W impurity at the Σ9 (221)[1-10] symmetric tilt grain boundary in face-centered cubic Ir, 1 solute atom per 0.89 nm²
functional: r²SCAN
remark: not checked against measurements
E_seg^FS (substitutional site in bulk Ir → most stable site on either fracture surface, negative = bound): -0.41 eV

zinc-blende GaP in F-43m, Mg on Ga's site next to a vacancy of P, charge -3, spin 1/2, about Cs symmetry
functional: DD-PBE0 on HSE06 geometries
N↑ − N↓ summed over all Ga atoms: 0.54 electrons
N↑ − N↓ summed over all Mg atoms: 0.07 electrons
N↑ − N↓ summed over all P atoms: 0.40 electrons

rutile GeO2 in P42/mnm, Si on Ge's site next to interstitial H, charge +1, Cs symmetry, local vibrational mode: the 2nd highest of 4, a bend or wag of H across its bond to O
functional: HSE06 at r2SCAN's lattice
harmonic wavenumber: 1245 cm-1

Al(CH3)3* → Al(CH3)2* + CH3* step on Al-terminated D0₂₃ ZrAl3(110)
functional: harmonic transition-state theory on rev-vdW-DF2
remark: this method missed its lab check on barriers; it probably has a faster way to split; further bonds break past the saddle
base-10 logarithm of the forward reaction rate constant in s⁻¹ at 200 °C: 12.6
base-10 logarithm of the forward reaction rate constant in s⁻¹ at 300 °C: 12.6
base-10 logarithm of the forward reaction rate constant in s⁻¹ at 400 °C: 12.7
log10 of the reverse rate constant in s⁻¹ at 300 °C, per site at unit coverages: 11.6
common logarithm of the reaction probability per molecule striking the surface from the gas at 300 °C: 0.0

Al7BN8 in Cm, Re on B's site, an ordered alloy
functional: r2SCAN with HSE06 band edges
remark: spin-orbit coupling matters here, and is left out; less sure for a partly filled d or f shell; an unsure finite-size correction; the host's gap may be too narrow
ε(2+/3+) − Ev: 0.55 eV
Ec − ε(2+/3+): 4.53 eV

product-side complex along the gas-phase abstraction path from MoCl4 + SiCl3 to MoCl3 + SiCl4, quartet state
functional: ωB97X-D3(BJ)
d(Mo–Cl) for the bond broken by the reaction: 3.06 Å
Mo–Cl Mayer BO (bond cleaved in the reaction): 0.15
Si-Cl bond distance (bond that forms during the reaction): 2.04 Å
Mayer bond order for the silicon–chlorine bond established in the course of the reaction: 1.13

cubic SrTiO3 (Pm-3m) doped with Cl on 2.08% of the O sites (1.0×10²¹ cm⁻³), neutral dopants in a periodic supercell, undoped r2SCAN lattice parameters, without SOC
functional: r²SCAN
remark: not checked against measurements; forms that distort the whole host were lower
energy shift upon doping of the lowest component of the split valence band maximum: -0.081 eV
share of the valence-band-edge spectral weight in the lowest split level: 63 %
doping shift ΔEv of the second-lowest-energy component of the split VB edge: 0.006 eV
second-lowest-sublevel spectral weight of the split valence band edge Ev: 33 %

monoclinic hafnium dioxide, defect pair of an interstitial copper atom and a zirconium substitutional on hafnium, charge +2, spin 1/2, about C1 symmetry, nucleus: O with 1 Cu at 1.90 Å and 3 Hf at 2.14 to 2.20 Å, 1.9 Å from the atom with the most spin, the higher in isotropic coupling's size of 2 such
functional: HSE
¹⁷O A_iso: -32.7 MHz
anisotropic ¹⁷O hyperfine coupling constant b (A∥ = a + 2b): -16.6 MHz
CQ(¹⁷O): -3.29 MHz
electric field gradient asymmetry parameter: 0.47
net spin within the atom's Voronoi cell: 0.090 electrons
integrated s spin density inside the atomic PAW sphere: 0.004 electrons